Calculated properties

At the r2SCAN level, CuGe2As3 [Cc, monoclinic] shows a shear modulus of 43 GPa and a Young's modulus of 107 GPa.
At the r2SCAN+rVV10 level, Be2SnSiAs4 [C2, monoclinic] shows a shear modulus of 54 GPa and a Young's modulus of 132 GPa.
According to r2SCAN+rVV10, InGa3(BO3)4 [R32, rhombohedral] has a shear modulus of 86 GPa and a Young's modulus of 227 GPa.
At the r2SCAN+rVV10 level, Sn5GeO12 [Pmmm, orthorhombic] shows a shear modulus of 100 GPa and a Young's modulus of 259 GPa.
At the r2SCAN level, Ir4Cu [P-3m1, trigonal] shows a shear modulus of 150 GPa and a Young's modulus of 389 GPa.
According to r2SCAN, Ca3PbTi4O12 [R-3, rhombohedral] has a shear modulus of 37 GPa and a Young's modulus of 89 GPa.
According to r2SCAN, K3PtO4 [P4/mmm] has a shear modulus of 23 GPa and a Young's modulus of 58 GPa.
At the PBEsol level, YbSn [P4/mmm, tetragonal] shows a shear modulus of 31 GPa and a Young's modulus of 78 GPa.
At the r2SCAN level, Ca4N2Cl [R-3m] shows a shear modulus of 17 GPa and a Young's modulus of 46 GPa.
At the r2SCAN+rVV10 level, HgCd3Te4 [P-43m, cubic] shows a shear modulus of 13 GPa and a Young's modulus of 37 GPa.
At the r2SCAN level, RaPd2Sn [Pmmn, orthorhombic] shows a shear modulus of 19 GPa and a Young's modulus of 50 GPa.
At the r2SCAN level, Pd5AgAu3In [C2/m] shows a shear modulus of 36 GPa and a Young's modulus of 100 GPa.